Computed values

r2SCAN+rVV10 on rescaled rev-vdW-DF2 geometries predicts that N in a subsurface interstitial site below the Si-terminated (011) face of RhSi in the MnP structure (axes b < a < c, N adlayer of 5.1 atoms/nm² (4 per cell), minimum-energy site at depth 2.15–4.3 Å for the most weakly bound atom, with the rest left on the surface) (remark: the same calculation in rev-vdW-DF2 missed its lab check on pure metals; reference state: metastable, as a structure with another adatom moved lies lower) has an energy referenced to nitrogen adsorbed on the surface of 0.92 eV.

BEEF-vdW on rescaled rev-vdW-DF2 geometries predicts that interstitial nitrogen just below the Co/Si-terminated (100) surface of CoSi (4 N adatoms per cell (5.1 nm⁻²), the most weakly bound one moved to its preferred subsurface site no deeper than 2.15 Å while the rest remain adsorbed) (remark: the same calculation in rev-vdW-DF2 missed its lab check on pure metals; magnetic, but relaxed without spin; reference state: metastable, as a structure with two adatoms bonded lies lower) has an energy referenced to nitrogen adsorbed on the surface of 0.63 eV.